Crystal, Symmetry, Method, Magnetization M [μB/atom]
ZnLa2Ba, "P4/mmm, tetragonal", r²SCAN, 0.0
MnHgRb2Cl6, "Fm-3m, cubic", r2SCAN+U+rVV10, 0.0
Ni15TiSb4, "P4/mmm, tetragonal", r²SCAN, 0.0
Rb2NpSnTe4, P2/m, r2SCAN+rVV10, 0.0
Bi2FeSbO8, Cmmm, r2SCAN+U, 0.3
ZnPt6Cr, "P4/mmm, tetragonal", r²SCAN, 0.0
C16H24Cu3N2O22, P-1, r2SCAN+rVV10, 0.0
RuTaSe4, "Pmn2_1, orthorhombic", r2SCAN+rVV10, 0.0